{"formula": "rhombohedral MoS₂", "case": "-3% (0001) biaxial strain, out-of-plane dimension fixed", "xc": "GLLB-SC", "calculated E_gap [eV]": 1.18}
{"formula": "Ga2NP", "sg": "P3m1", "case": "+2.4% uniaxial strain along [0001], other dimensions held", "xc": "PBEsol", "N(E) within ~0.2 eV of E_F [states/eV per atom]": 0.097, "energy relative to the unstrained structure [meV/atom]": 6.607, "σ_uniaxial (tensile > 0) [GPa]": 5.599}